First-principles data

Formula, Symmetry, System, Method, Remark, Result
α-MoO3, Pnma, Al on Mo's site, r2SCAN+rVV10, this charge state isn't settled, "distance from the Al atom to its nearest neighbour, O (charge -2) 1.79 Å; displacement of the Al atom from the lattice site (charge -2) 0.16 Å"
PbZrO3, Pbam, "Al on Pb's site, on the 4h site with 8 O neighbours at a mean 2.73 Å", DFT-r2SCAN, -, "distance from the Al atom to its nearest neighbour, O (charge -1) 1.78 Å; displacement of the Al atom from the lattice site (charge -1) 0.74 Å"